Calculated properties

Calculations on CaAlO2 (space group P-1, triclinic) with DFT-r2SCAN (remark: the magnetic order is undecided) yield a maximum atomic magnetic moment μ_max of 0.03 Bohr magnetons, a spontaneous magnetization of 0.01 T and a modulus of the electron spin polarization P(E_F) of 38 %.

With DFT-r2SCAN, we obtain for WMnB (space group Fmmm, orthorhombic) a maximum atomic magnetic moment μ_max of 2.97 Bohr magnetons, a spontaneous magnetization of 0.00 T, a modulus of the electron spin polarization P(E_F) of 0.00 % and an energy by which FM order is favored over the best competing order of -97 meV per magnetic atom.

Calculations on MoPd5Te (space group P4/mmm, tetragonal) with DFT-r2SCAN yield a maximum atomic magnetic moment μ_max of 1.36 Bohr magnetons, a spontaneous magnetization of 0.00 T, a modulus of the electron spin polarization P(E_F) of 0.00 % and an energy by which FM order is favored over the best competing order of -15 meV per magnetic atom.

With DFT-r2SCAN, we obtain for CoMnTe (space group F-43m, cubic) a maximum atomic magnetic moment μ_max of 3.75 Bohr magnetons, a spontaneous magnetization of 0.93 T, a modulus of the electron spin polarization P(E_F) of 100 % and an energy by which FM order is favored over the best competing order of 34 meV per magnetic atom.

Calculations on Cu3(BO3)2 (space group P21/c, monoclinic) with r2SCAN+U yield a maximum atomic magnetic moment μ_max of 0.73 Bohr magnetons, a spontaneous magnetization of 0.00 T and an energy by which FM order is favored over the best competing order of -10 meV per magnetic atom.

Calculations on Ni2HfZrS6 (space group I41md, tetragonal) with r2SCAN+rVV10 yield a maximum atomic magnetic moment μ_max of 1.29 Bohr magnetons, a spontaneous magnetization of 0.00 T and an energy by which FM order is favored over the best competing order of -63 meV per magnetic atom.

Calculations on ScCoPt2 (space group I4/mmm) with DFT-r2SCAN yield a maximum atomic magnetic moment μ_max of 2.04 Bohr magnetons, a spontaneous magnetization of 0.38 T, a modulus of the electron spin polarization P(E_F) of 35 % and an energy by which FM order is favored over the best competing order of 80 meV per magnetic atom.

With DFT-r2SCAN, we obtain for Mn4Rh2Cu2N (space group I4/mmm) a maximum atomic magnetic moment μ_max of 3.43 Bohr magnetons, a spontaneous magnetization of 0.10 T, a modulus of the electron spin polarization P(E_F) of 23 % and an energy by which FM order is favored over the best competing order of -139 meV per magnetic atom.